6H-BaFeO3 (P63/mmc), K substituting for Ba (site 2 of 2), 1 in 6 / GGA-PBEsol / density of states N(E) averaged over approximately E_F ± 0.4 eV: 0.278 states/eV per atom / electron spin polarization in an energy window around E_F: -18.49 % / total magnetic moment per cell: 20.54 μB / highest spin magnetic moment among all atomic sites: 3.438 μB